Formula	Symmetry	experimental value	Method	Bulk modulus K [GPa]
tetragonal SrTiO$_3$ (strontium titanium oxide)	P4/mbm	SrTiO3 (cubic perovskite, Pm-3m): bulk modulus 173.3 GPa	DFT (PBEsol)	185
triclinic K$_3$CsSe$_5$S	P1	-	PET-OMAD-S+D3(BJ) (machine-learned potential)	23
Bi4Se5S	Pm	-	SevenNet-l3i5+D3(BJ) (machine-learned potential)	31
tetragonal Al$_5$As$_4$Sb	I$\bar{4}$m2	-	MACE-MPA-0 (machine-learned potential)	74
rhombohedral LiGaS$_2$ (lithium gallium sulfide)	R3m	-	PET-OMat-S+D3(BJ) (machine-learned potential)	45
orthorhombic Zn$_3$CdSe$_2$Te$_2$	Cmm2	-	DFT (PBE)	47
trigonal WSiC$_2$	P3m1	-	PET-OMat-S (machine-learned potential)	220
rhombohedral HfTi$_4$N$_5$ (hafnium titanium nitride)	R$\bar{3}$m	-	PET-OMAD-S (machine-learned potential)	263